Within DFT (r2SCAN), AlLiB8 (Pmn21) is found to have an incompressibility of 160 GPa.

Within DFT (r2SCAN), CsPd2P4 (I4/mmm) is found to have a calculated band-gap energy of 0.00 eV.